Calculated properties

(011̄2) TaSr₃LiO₆ surface (R3̄c, No. 167) | r2SCAN meta-GGA | valence band maximum below the vacuum level 3.70 eV
(111̄) La₂O₄ surface (C2/m, No. 12) | r²SCAN+rVV10 | valence band maximum below the vacuum level 5.06 eV
(011̄2) CaSnB₂O₆ surface (R3̄, No. 148) | r2SCAN meta-GGA | valence band maximum below the vacuum level 7.68 eV
(100) ordered Mg₀.₅Cd₀.₅Br₂ surface (C2/m, No. 12) | r2SCAN meta-GGA | valence band maximum below the vacuum level 7.54 eV